First-principles data

With DFT (r2SCAN), we obtain for orthorhombic LaNiGaGe2 (Imm2) a net magnetization of 0.00 μB per atom.

Calculations on Sm9S8F11 (Imm2) with DFT (r2SCAN) (remark: 4f moments left out) yield a net magnetization of 0.00 μB per atom.

With DFT (r2SCAN), we obtain for orthorhombic Na3AgS2 (Ibam) a net magnetization of 0.00 μB per atom.

With DFT (r2SCAN), we obtain for KHCO2 (Cmcm) a net magnetization of 0.00 μB per atom.